Compound; Space group; Method; Result
BaCa(HPO4)2; #14; r2SCAN meta-GGA; "rms displacement along one axis at 298 K (Ba) 0.095 Å; rms displacement along one axis at 298 K (Ca) 0.096 Å; rms displacement along one axis at 298 K (H) 0.144 Å; rms displacement along one axis at 298 K (P) 0.081 Å; rms displacement along one axis at 298 K (O) 0.110 Å"
K3SbO3; #198; r2SCAN meta-GGA; "rms displacement along one axis at 298 K (K) 0.145 Å; rms displacement along one axis at 298 K (Sb) 0.122 Å; rms displacement along one axis at 298 K (O) 0.149 Å"
KCuHfSe2S; Cmcm; r2SCAN meta-GGA; "rms displacement along one axis at 298 K (K) 0.138 Å; rms displacement along one axis at 298 K (Cu) 0.119 Å; rms displacement along one axis at 298 K (Hf) 0.096 Å; rms displacement along one axis at 298 K (Se) 0.092 Å; rms displacement along one axis at 298 K (S) 0.093 Å"
LaCuIn; P-62m; r2SCAN meta-GGA; "rms displacement along one axis at 298 K (La) 0.098 Å; rms displacement along one axis at 298 K (Cu) 0.113 Å; rms displacement along one axis at 298 K (In) 0.096 Å"
BaCu2As2; #139; r2SCAN meta-GGA; "rms displacement along one axis at 298 K (Ba) 0.100 Å; rms displacement along one axis at 298 K (Cu) 0.133 Å; rms displacement along one axis at 298 K (As) 0.115 Å"
YFe3; #194; r2SCAN meta-GGA; "rms displacement along one axis at 298 K (Y) 0.077 Å; rms displacement along one axis at 298 K (Fe) 0.081 Å"
Hf4C3; R-3m; r2SCAN meta-GGA; "rms displacement along one axis at 298 K (Hf) 0.052 Å; rms displacement along one axis at 298 K (C) 0.062 Å"
Ag2ZnGeTe4; I-4; r2SCAN+rVV10; "rms displacement along one axis at 298 K (Ag) 0.176 Å; rms displacement along one axis at 298 K (Zn) 0.145 Å; rms displacement along one axis at 298 K (Ge) 0.115 Å; rms displacement along one axis at 298 K (Te) 0.131 Å"
CuP4Se4I; #64; r2SCAN+rVV10; "rms displacement along one axis at 298 K (Cu) 0.136 Å; rms displacement along one axis at 298 K (P) 0.129 Å; rms displacement along one axis at 298 K (Se) 0.147 Å; rms displacement along one axis at 298 K (I) 0.151 Å"
Ca3UO6; #148; r2SCAN meta-GGA; "rms displacement along one axis at 298 K (Ca) 0.079 Å; rms displacement along one axis at 298 K (U) 0.062 Å; rms displacement along one axis at 298 K (O) 0.089 Å"
alpha-WB; #141; r2SCAN meta-GGA; "rms displacement along one axis at 298 K (W) 0.044 Å; rms displacement along one axis at 298 K (B) 0.062 Å"
CaTeO4; #60; r2SCAN meta-GGA; "rms displacement along one axis at 298 K (Ca) 0.087 Å; rms displacement along one axis at 298 K (Te) 0.067 Å; rms displacement along one axis at 298 K (O) 0.090 Å"